{"compound": "TiBr3", "system": "atomically thin sheet", "method": "SevenNet-l3i5 (machine-learned potential)", "ΔE_f [eV/atom]": -1.3}
{"compound": "Ga3AlN4", "space_group": "P3m1", "method": "DFT (LDA)", "remark": "doubtful: it includes the strain energy of another functional's geometry", "ΔE_f [eV/atom]": -1.0}
{"compound": "Hg5Se2Te3", "space_group": "Cm", "method": "WC", "remark": "doubtful: it includes the strain energy of another functional's geometry", "ΔE_f [eV/atom]": -0.2}
{"compound": "LaIr5", "space_group": "P6/mmm", "method": "DFT (LDA)", "remark": "doubtful: it includes the strain energy of another functional's geometry", "ΔE_f [eV/atom]": -0.2}
{"compound": "TiNbN2", "space_group": "I4_1/amd", "method": "DFT-PBE", "ΔE_f [eV/atom]": -1.4}
{"compound": "MgZnO2", "space_group": "Pmc2_1", "method": "DFT-PBEsol", "remark": "doubtful: it includes the strain energy of another functional's geometry", "ΔE_f [eV/atom]": -2.1}
{"compound": "Pb2ZrNbO6", "space_group": "P4mm", "method": "DFT-PBEsol", "ΔE_f [eV/atom]": -2.3}
{"compound": "W2Ta2Se7Te", "space_group": "P3m1", "method": "rev-vdW-DF2", "ΔE_f [eV/atom]": -0.6}
{"compound": "Li3La", "space_group": "P4/mmm", "method": "DFT-PBE", "ΔE_f [eV/atom]": 0.3}
{"compound": "Cu4TiS4", "space_group": "I-42m", "method": "DFT-PBEsol", "ΔE_f [eV/atom]": -0.7}
{"compound": "V2Cr2O5F7", "space_group": "C2", "method": "PBE+U", "ΔE_f [eV/atom]": -2.6}
{"compound": "Hf2VN3", "space_group": "P2_1/m", "system": "spins ferromagnetic", "method": "revTPSS", "remark": "doubtful: it includes the strain energy of another functional's geometry", "ΔE_f [eV/atom]": -1.6}